Simulation summary

a Si dangling bond (backed by two Si and one O) near the interface of HfSiO4 on Si(001), 0.7 Å into the Si from interface 1, the upper (001) face of Si against HfSiO4, total charge 0, reaction: Si-H + HCl → Si-Cl + H2 / DFT (r2SCAN) (remark: one path at one site in one model; the products have a lower arrangement; not checked against measurements) / final-state energy minus the summed energies of the separate neutral passivated site and gas-phase HCl molecule 0.19 eV